At the DFT-r2SCAN level, the francium rubidium potassium arsenide FrRbKAs (F-43m) shows a calculated density of 4.53 g/cc and a signed distance to the hull of all other phases (positive above) of 33 meV/atom.
According to DFT-r2SCAN, the iridium germanide Ir4Ge3 (Pnma) has a calculated density of 15.60 g/cc, a signed distance to the hull of all other phases (positive above) of 226 meV/atom, an E_coh per atom of 5.79 eV/atom and a DOS(E_F) of 0.37 per eV per atom.
At the r2SCAN+rVV10 level, YTiNbMo2O12 (Cm) shows a calculated density of 4.55 g/cc, a signed distance to the hull of all other phases (positive above) of 69 meV/atom and an E_coh per atom of 6.41 eV/atom.
According to DFT-r2SCAN, the ruthenium boride Ru5B2 (C2/c) has a calculated density of 10.87 g/cc, a signed distance to the hull of all other phases (positive above) of 122 meV/atom, an E_coh per atom of 6.35 eV/atom and a DOS(E_F) of 0.88 per eV per atom.